First-principles data

| formula | symmetry | theory | remark | LiNbO3–NaNbO3 mixing energy (R3c endmembers as reference) [meV/atom] |
|---|---|---|---|---|
| NaLiNb2O6 | R3 | PBEsol | doubtful: it includes the strain energy of another functional's geometry | 15.23 |